Calculated properties

At the r²SCAN shifted to the HSE06 gap level, monoclinic CuAuSeS3 [P21/m, #11] shows a refractive index n at 42° from [100] (λ = 589 nm) of 3.80, a n at 589 nm along the indicatrix axis 40° from the crystallographic c axis of 4.18 and a refractive index nb at 589 nm of 4.47.
At the r²SCAN shifted to the HSE06 gap level, SrDySi4N7 [P63mc] shows a n⊥c (λ = 589 nm) of 2.16 and an index of refraction for c-polarized light (589 nm) of 2.17.